DFT results

| Formula | Space group | Case | Method | Remark | Theoretical band gap [eV] |
|---|---|---|---|---|---|
| FeSn4 | No. 124 | +1.5% biaxial strain parallel to (001), zero out-of-plane strain | r²SCAN | doubtful | 0.00 |